DFT results

When a Zn atom (bonded to 4 O and 1 H; to 5 O without the defect; 1.80 Å from the defect) at interstitial H (charge -1; as H on metal; nearest metals Zn at 1.7 Å, Zn at 1.8 Å, Zn at 2.9 Å, Zn at 3.0 Å and Ga at 3.1 Å) in amorphous Ga-Zn-O with Ga:Zn = 1:5 is calculated with HSE06 on r²SCAN geometries (remark: such values missed their lab check; a learned potential made the glass; usually not the lowest form at this charge), the ⁶⁷Zn NQCC (C_Q) is -23.1 MHz.

When a Zn atom (with a share of the trapped electrons; neighbours O at 1.93, 2.04 and 2.06 Å; nearest metal Ga at 2.53 Å; 1.64 Å from the defect) at an O vacancy (charge 0; the missing O was bonded to 1 Ga and 3 Zn; nearest metals Ga at 1.6 Å, Zn at 1.6 Å, Zn at 2.1 Å, Zn at 2.4 Å and Ga at 3.4 Å) in In-Ga-Zn oxide (amorphous, 1:3:6 metal atomic ratio) is calculated with LAK on r²SCAN geometries (remark: such values missed their lab check; a learned potential made the glass), the ⁶⁷Zn NQCC (C_Q) is 9.3 MHz and the asymmetry ηQ of the quadrupole coupling tensor is 0.57.

When a Zn atom (bonded to 4 O at 1.93 to 2.01 Å) in amorphous In-Zn-O with In:Zn = 1:3 (defect-free, melt-quenched sample 7) is calculated with r²SCAN with semicore states (remark: such values missed their lab check; a learned potential made the glass; the sign means little, as η is near 1), the ⁶⁷Zn NQCC (C_Q) is -16.0 MHz.

When a Zn atom (bonded to 5 O; to 4 O without the defect; 2.56 Å from the defect) at interstitial H (charge -1; as a hydroxyl; nearest metals Zn at 2.5 Å, Zn at 2.6 Å, In at 2.8 Å, Ga at 2.9 Å and Zn at 3.1 Å) in amorphous InGaZnO4 of low density (5.24 g/cm³) is calculated with DFT-r2SCAN (remark: such values missed their lab check; a learned potential made the glass; the structure isn't a minimum in HSE06; metals trap two of the electrons, and in HSE06 such forms are almost never as stable as charge +1), the ⁶⁷Zn NQCC (C_Q) is 17.9 MHz and the asymmetry ηQ of the quadrupole coupling tensor is 0.88.

We ran DFT-r2SCAN on a Zn atom (bonded to 4 O; 3.81 Å from the defect) at an O vacancy holding one H (charge +1; as H on metal; the missing O was bonded to 1 In and 3 Zn; nearest metals In at 1.8 Å, Zn at 2.1 Å, Zn at 2.3 Å, Zn at 3.1 Å and Zn at 3.3 Å) in amorphous In-Zn oxide (In:Zn = 1:1) (remark: such values missed their lab check; a learned potential made the glass; includes a lasting rearrangement of the glass) and found that its ⁶⁷Zn NQCC (C_Q) is -13.5 MHz and its asymmetry ηQ of the quadrupole coupling tensor is 0.79.

When a Zn atom (bonded to 4 O at 1.92 to 2.18 Å) in amorphous In-Ga-Zn oxide (In:Ga:Zn = 2:1:3) (defect-free, quenched sample 4) is calculated with r²SCAN with semicore states (remark: such values missed their lab check; a learned potential made the glass), the ⁶⁷Zn NQCC (C_Q) is -30.7 MHz.

When a Zn atom (bonded to 5 O; 3.23 Å from the defect) at interstitial H (charge -1; as H on metal; nearest metals Ga at 1.6 Å, Zn at 2.5 Å, Zn at 3.0 Å, Zn at 3.1 Å and Zn at 3.2 Å) in amorphous Ga-Zn-O with Ga:Zn = 2:1 is calculated with LAK on r²SCAN geometries (remark: such values missed their lab check; a learned potential made the glass; usually not the lowest form at this charge), the ⁶⁷Zn NQCC (C_Q) is 17.3 MHz.

We ran r²SCAN with semicore states on a Zn atom (bonded to 4 O at 1.99 to 2.05 Å) in amorphous In-Ga-Zn oxide (In:Ga:Zn = 1:1:4) (defect-free, quenched sample 6) (remark: such values missed their lab check; a learned potential made the glass) and found that its ⁶⁷Zn NQCC (C_Q) is 37.2 MHz.

We ran HSE06 on r²SCAN geometries on a Zn atom (bonded to 4 O; 3.38 Å from the defect) at an O vacancy holding two H (charge +2; as one H on metal and a hydroxyl; the missing O was bonded to 1 Ga and 2 Zn; nearest metals Ga at 1.9 Å, Zn at 2.0 Å, Zn at 2.5 Å, Ga at 3.3 Å and Zn at 3.4 Å) in In-Ga-Zn oxide (amorphous, 1:1:2 metal atomic ratio) (remark: such values missed their lab check; a learned potential made the glass) and found that its ⁶⁷Zn NQCC (C_Q) is 33.2 MHz.

When a Zn atom (bonded to 4 O; 2.83 Å from the defect) at interstitial H (charge -1; as a hydroxyl; nearest metals Ga at 2.4 Å, Ga at 2.6 Å, Zn at 2.6 Å, Zn at 2.8 Å and Zn at 3.0 Å) in amorphous Ga-Zn-O with Ga:Zn = 1:2 is calculated with HSE06 on r²SCAN geometries (remark: such values missed their lab check; a learned potential made the glass; metals trap two of the electrons, and in HSE06 such forms are almost never as stable as charge +1), the ⁶⁷Zn NQCC (C_Q) is -17.4 MHz.

When a Zn atom (bonded to 4 O; 2.90 Å from the defect) at interstitial H (charge -1; as a hydroxyl; nearest metals Zn at 2.3 Å, Zn at 2.3 Å, Zn at 2.6 Å, In at 2.6 Å and In at 2.6 Å) in amorphous In-Zn-O with In:Zn = 1:5 is calculated with HSE06 on r²SCAN geometries (remark: such values missed their lab check; a learned potential made the glass; metals trap two of the electrons, and in HSE06 such forms are almost never as stable as charge +1), the ⁶⁷Zn NQCC (C_Q) is -8.7 MHz.

When a Zn atom (bonded to 4 O; 3.13 Å from the defect) at interstitial H (charge -1; as a hydroxyl; nearest metals Zn at 2.4 Å, Zn at 2.5 Å, In at 2.7 Å, In at 3.0 Å and Zn at 3.1 Å) in In-Ga-Zn oxide (amorphous, 5:1:3 metal atomic ratio) is calculated with HSE06 on r²SCAN geometries (remark: such values missed their lab check; a learned potential made the glass; it may ionize in a larger cell; metals trap two of the electrons, and in HSE06 such forms are almost never as stable as charge +1), the ⁶⁷Zn NQCC (C_Q) is 20.3 MHz.

We ran HSE06 on r²SCAN geometries on a Zn atom (bonded to 4 O; 3.42 Å from the defect) at an O vacancy (charge +2; the missing O was bonded to 4 Zn; nearest metals Zn at 2.0 Å, Zn at 2.4 Å, Zn at 2.8 Å, Zn at 2.8 Å and Zn at 3.1 Å) in amorphous In-Zn-O with In:Zn = 1:2 (remark: such values missed their lab check; a learned potential made the glass; includes a lasting rearrangement of the glass) and found that its ⁶⁷Zn NQCC (C_Q) is 17.9 MHz.

We ran LAK on r²SCAN geometries on a Zn atom (bonded to 5 O; 2.94 Å from the defect) at an O vacancy (charge 0; the missing O was bonded to 4 Zn; nearest metals Zn at 1.5 Å, Zn at 1.6 Å, Zn at 1.7 Å, Zn at 2.9 Å and Zn at 3.2 Å) in In-Ga-Zn oxide (amorphous, 5:1:6 metal atomic ratio) (remark: such values missed their lab check; a learned potential made the glass; the sign means little, as η is near 1) and found that its ⁶⁷Zn NQCC (C_Q) is -24.6 MHz.

We ran DFT-r2SCAN on a Zn atom (bonded to 4 O; 3.42 Å from the defect) at an O vacancy (charge 0; the missing O was bonded to 2 Ga and 2 Zn; nearest metals Ga at 1.2 Å, Ga at 1.6 Å, Zn at 2.4 Å, Zn at 2.4 Å and Zn at 3.4 Å) in amorphous Ga-Zn-O with Ga:Zn = 1:1 (remark: such values missed their lab check; a learned potential made the glass) and found that its ⁶⁷Zn NQCC (C_Q) is 21.2 MHz and its asymmetry ηQ of the quadrupole coupling tensor is 0.61.

When a Zn atom (bonded to 4 O; 2.73 Å from the defect) at an O vacancy with one H 2.1 Å away (charge -1; as H on metal; the missing O was bonded to 1 In and 3 Zn; the metals nearest to the vacant site are Zn at 1.6 Å, Zn at 1.9 Å, In at 2.0 Å, Zn at 2.7 Å and Zn at 3.3 Å) in amorphous In-Ga-Zn oxide (In:Ga:Zn = 3:1:1) is calculated with HSE06 on r²SCAN geometries (remark: such values missed their lab check; a learned potential made the glass; it may ionize in a larger cell; metals trap two of the electrons, and in HSE06 such forms are almost never as stable as charge +1), the ⁶⁷Zn NQCC (C_Q) is 27.5 MHz.

We ran r²SCAN with semicore states on a Zn atom (bonded to 4 O at 1.88 to 2.16 Å) in In-Ga-Zn oxide (amorphous, 1:4:1 metal atomic ratio) (defect-free, melt-quenched sample 5) (remark: such values missed their lab check; a learned potential made the glass) and found that its ⁶⁷Zn NQCC (C_Q) is 29.8 MHz.

We ran HSE06 on r²SCAN geometries on a Zn atom (bonded to 4 O; 2.53 Å from the defect) at interstitial H (charge +1; as a hydroxyl; nearest metals Zn at 2.5 Å, In at 2.7 Å, Zn at 2.7 Å, In at 2.8 Å and In at 3.5 Å) in In-Ga-Zn oxide (amorphous, 2:1:2 metal atomic ratio) (remark: such values missed their lab check; a learned potential made the glass; includes a lasting rearrangement of the glass; the sign means little, as η is near 1) and found that its ⁶⁷Zn NQCC (C_Q) is -6.8 MHz.